Simulation summary

When CsGaS2 (No. 140) is calculated with r²SCAN, the static k value is 7.